Crystal & Symmetry & Case & Theory & Remark & Result \\
\hline
Sr2Pt3AuSi4 & P-4m2 & neutral Si vacancy (site 2 of 3), 40-atom cell, from the pure elements & r²SCAN+SOC & doubtful: it includes the strain energy of another functional's geometry & energy of formation 1.46 eV \\
CuInMg4 & No. 15 & Sn substituting for Mg (13-fold site), 1 in 16 & r²SCAN & - & DOS within ~0.4 eV of EF 0.359 states/eV per atom \\